DFT results

Cd₃Zn₂Sn (P4/mmm) / optB86b-vdW (remark: doubtful) / electronic density of states near the Fermi level (within about 0.2 eV) 0.382 states/eV per atom
BaPtP (P-6m2) / WC+SOC / electronic density of states near the Fermi level (within about 0.2 eV) 0.673 states/eV per atom / average band velocity magnitude at EF 4.128 10⁵ m/s
SrCdZn₂In (Imm2) / DFT (LDA) (remark: doubtful: it includes the strain energy of another functional's geometry) / ΔEf -0.24 eV atom⁻¹
Sr4Ag3AuP2Sb2 (Imm2) / HSE12s / atomic volume 26.1 Å³/atom
Mg₂RuH₆ (Fm-3m) / optB88-vdW / electron effective mass m* 0.74 m0
Li₃CeBi₂ (P-3m1) / PBEsol+SOC / largest on-site spin moment 0.854 μB / magnitude of the largest atomic orbital magnetic moment 0.932 μB
VS₂ (vanadium disulfide) (P4₂/mnm) / hybrid DFT (HSE06) / calculated band gap 0.00 eV
NaAgGa2Te4 (I-4), -2.25% biaxial strain in the (001) plane, other dimensions held / hybrid DFT (HSE06) / calculated minimum direct energy gap 1.788 eV / E_strain 8.450 meV/atom / average in-plane stress (tensile positive) -1.949 GPa
hexagonal diamond tin / PBEsol+D3(BJ)+SOC / electronic density of states near the Fermi level (within about 0.2 eV) 0.072 states/eV per atom
PbGe2SSe2 (P-3m1) / DFT (r2SCAN) (remark: doubtful: the gap is so narrow that the bands may be crossed or inverted) / calculated band gap 0.10 eV
BaSI (Immm) / rVV10 / electron effective mass m* 0.75 m0
HgCd3O4 (Pmmm) / DFT (r2SCAN) / maximum first-shell Hg–neighbour separation r_max 2.435 angstrom
Ga2SbP (I-42d) / DFT (r2SCAN) / atomic volume 24.1 Å³/atom
Li₂BaSnO₄ (I-42m) / DFT (r2SCAN) / atomic volume 14.0 Å³/atom
SrHfO₃ (strontium hafnate) (Cmcm), ε_biax = -2% in the (001) plane / DFT-PBEsol / εs 40.0; vs experiment: unstrained SrHfO3 (Pnma): static permittivity = 28 (single crystal)
BiAlTe3 (P21/m) / DFT-PBEsol / average distance from the Al site to its 6 nearest neighbors 2.820 angstrom
spinel nickel germanate / HSE12s / largest on-site spin moment 1.793 μB; vs experiment: ordered moment = 2.2 μB (cubic, for Ni, 4.2 K)
Ti₂MoC₂Si (P-6m2) / DFT (LDA) / electronic density of states near the Fermi level (within about 0.4 eV) 0.422 states/eV per atom
Na2MgGeTe4 (I-4) / DFT (r2SCAN) (remark: doubtful: it relaxed to a cell whose proportions differ from the given one's by over 8%) / c13 19.36 GPa / c33 16.12 GPa / c44 10.35 GPa / polycrystalline Poisson's ratio ν (Hill average) 0.387 / polycrystalline longitudinal elastic wave velocity vl 2.562 km s⁻¹ / vt (polycrystal) 1.101 km s⁻¹
CdZn5S4Te2 (Cm) / DFT-PBEsol (remark: doubtful) / direction-averaged hole mass mh (harmonic mean) 0.341 m0
K2Li4LaAcAs4 (C2/m) / DFT (r2SCAN) / direction-averaged hole mass mh (harmonic mean) 0.395 m0 / mixing enthalpy with respect to P-3m1 KLi₂AcAs₂ and P-3m1 KLi₂LaAs₂ 3.117 meV/atom
Cd₃ZnTe₃S (Pmm2) / Stillinger-Weber (force field) / frequency of the lowest Γ-point optical mode (negative values denote imaginary frequencies) 57.16 cm^-1
Cs₄Sr₄P₂BiAs (I4mm) / mBEEF / ΔEf -0.86 eV atom⁻¹
LuCoH₆ (R-3m), ε_biax = +1.5% in the (0001) plane / DFT-PBEsol / frequency of the lowest Γ-point optical mode (negative values denote imaginary frequencies) 57.76 cm^-1 / mean clamped-ion dielectric constant 9.478 / direction-averaged n(0) 3.079 / double refraction (ne − no) 0.155